Simulation summary

rev-vdW-DF2//r2SCAN+rVV10 predicts that Ti(NMe2)4 adsorbed on Si(111), with one Cl on each top Si atom (adsorbed without dissociation, 0.87/nm²) (remark: not checked against measurements; the gap nearly closes, so it's sensitive to the cell and method) has a ΔE_ads (negative means binding) of -0.52 eV.
rev-vdW-DF2 predicts that SiH2Cl adsorbed on Si-terminated CoSi2(111) precovered with 9.0 Cl per nm² (1.12 nm² of surface per periodic cell) (remark: this method missed its lab check on clean surfaces; may include a further rebuilding of the surface) has a ΔEf (vs. SiH4(g), HCl(g), H2(g)) of -0.28 eV and a coverage-induced change in adsorption energy from the clean surface (positive if weaker) of 1.47 eV.
HSE predicts that Lu on Hf's site next to interstitial Cu in monoclinic HfO2 (P21/c) (charge +1, spin 1/2, about C1 symmetry, nucleus: Cu with 4 O at 1.90 to 1.92 Å and 2 Hf at 2.55 Å, part of the defect and with the most spin) (remark: not checked against measurements) has a CQ(⁶³Cu) of 16.3 MHz and an asymmetry of the EFG tensor of 0.24.
HSE06 on r2SCAN geometries gives Si3Ge (P-4m2) with Be on 6.25% of the Ge sites (7.5×10²⁰ cm⁻³) (ordered alloy, periodic array of neutral dopants, at the undoped r2SCAN lattice, no spin-orbit coupling) (remark: not checked against measurements) an energy shift of the top of the valence band on doping, with the cores of the host atoms lined up of 0.245 eV, a Bloch spectral weight of the VB edge of 95 %, a fraction of the valence band edge state on beryllium of 3.8 %, a doping-induced conduction band edge shift (aligned at the host cores) of 0.120 eV, a conduction-band-edge spectral weight after doping of 93 % and a projection of the CBM state onto Be of 0.7 %.
r2SCAN on r2SCAN+rVV10 geometries gives a C atom (in C2H5; bonded to 2 H and C, and to Zr of the surface; C-C 1.53 Å, C-surface Zr 2.39 Å) of the adsorbed product of the step ZnEt* → Zn* + Et* (earlier: ZnEt2 dissociates at its bond to Et) on clean monoclinic ZrO2(-111) surface (adsorbate coverage of 0.75 per nm²) (remark: the product may have lower forms) a C Bader charge (ground state) of -0.42 e, a Bader charge on C in the core-hole state, including the charge of the hole of -1.19 e and a core-hole-induced increase in the adsorbate's Bader electron count (overestimates CT) of 0.31.
r²SCAN predicts that heavily calcium-doped InP (F-43m, 1.2×10²¹ dopant atoms/cm³ on 6.25% of the indium sites) (ordered doping with neutral centers, lattice parameters constrained to undoped r2SCAN+rVV10 values, excluding spin-orbit coupling) (remark: not checked against measurements) has a distance of the Fermi level below the top of the valence band when as many holes are added to the undoped host's rigid bands of 0.273 eV and a density of states at EF with the host bands unperturbed and EF shifted to give the same hole concentration of 7.1e+21 per eV per cm³.
rev-vdW-DF2//r2SCAN+rVV10 gives the reaction Zn(HCOO)2* → Zn(HCOO)2(g) at the added Zn atom (originally bonded to 5 F) on ZnF2(110) with a single extra ZnF2 formula unit (simulation cell with a 1.65 nm² cross-section parallel to the surface) (remark: not checked against measurements) an energy change on desorption of the etch product of 2.44 eV.
HSE06 on r2SCAN+rVV10 geometries predicts that the antipolar Pbca phase of ZrO2 with 12.5% Ce substitution on the cation sublattice (polar-phase (001) in-plane lattice, ε∥ = +2%, this phase in its lowest-energy epitaxial orientation, single quasirandom Zr28Ce4O64 supercell) (remark: not checked against measurements) has a ΔE vs. polar Pca21 film of 1.4 meV per formula unit.
r²SCAN gives an O atom (bonded to 2 Ga and 1 Zn; 2.50 Å from the defect) at interstitial H (charge +1; as a hydroxyl; nearest metals Ga at 2.3 Å, In at 2.8 Å, Ga at 3.0 Å, Zn at 3.1 Å and Ga at 3.2 Å) in amorphous In-Ga-Zn-O (In:Ga:Zn = 1:4:1) (remark: such values missed their lab check; a learned potential made the glass; includes a lasting rearrangement of the glass) an oxygen-17 quadrupolar coupling C_Q of 5.96 MHz and an asymmetry ηQ of the quadrupole coupling tensor of 0.62.
LAK on r2SCAN geometries gives an In atom (bonded to 5 O; 2.97 Å from the defect) at an O vacancy holding one H (charge +1; as H on metal; the missing O was bonded to 1 In, 1 Ga and 1 Zn; nearest metals Ga at 1.9 Å, Zn at 2.2 Å, Zn at 2.7 Å, In at 3.0 Å and Ga at 3.7 Å) in amorphous In-Ga-Zn-O (In:Ga:Zn = 2:1:2) (remark: such values missed their lab check, which had only other elements; a learned potential made the glass) a QCC C_Q for In-115 of 191 MHz.
r2SCAN+rVV10 gives a single Fe adatom on Ru(0001) (remark: this method missed its lab check on metal adatoms) an E_ads (vs. isolated atom, negative = bound) of -4.373 eV.
harmonic transition-state theory on rev-vdW-DF2 predicts that the reaction Ru(acac)(CO)2* → Ru(CO)2* + acac* on Al/Ru-terminated RuAl(110) (acac: acetylacetonate) (remark: this method missed its lab check on barriers; DFT didn't follow the whole path) has a log10(kf/s⁻¹) at 200 °C of 2.9, a log10(kf/s⁻¹) at 300 °C of 4.5, a log10(kf/s⁻¹) at 400 °C of 5.7 and a log10 of the reverse rate coefficient in s⁻¹ per surface site at 300 °C, for unit coverages of the reacting species of 3.2.
optB86b-vdW on r2SCAN geometries predicts that an Ir_N center in tungsten mononitride (Pm-3m, cubic) (remark: not checked against measurements) has a solution energy of Ir relative to bulk Ir and N2 of 4.28 eV.
r2SCAN molecular dynamics predicts that a PKA on the P sublattice of gallium(III) phosphide (F-43m, cubic) (PKA bonded to 4 Ga, 144-atom supercell, 0 K, recoil along [-0.08 -1 -0.75], 33° from the direction to a bonded neighbor, impact parameter 0.6 Å relative to the P atom 3.8 Å ahead) has a maximum kinetic energy of any atom other than the PKA at a recoil energy of 20.6 eV of 4.0 eV.
GGA-PBEsol predicts that the band of the O-H stretch of hydrogen-bonded OH bonded to Si (the lower in wavenumber of 2 such; one mode per cell) at the reacting site after the step O-H* + SiMe3(NMe2) → O-SiMe3* + HNMe2 on α-quartz SiO2(0001) surface with 9.7 geminal silanols/nm² (cell covering 1.4 square nanometres) (remark: not checked against measurements; the product may have lower forms; rough, from few k-points) has an in-plane infrared intensity Ix + Iy per cell of 2900 km/mol.
r2SCAN on PBEsol geometries predicts that fluorine atoms randomly occupying tungsten lattice sites in tungsten (Im-3m, cubic) (12.0 for every 100 atomic sites of the perfect crystal) (remark: the lattice partly rebuilt itself on relaxing) has an electronic density of states at the Fermi energy, N(EF) of 0.50 states/(eV atom).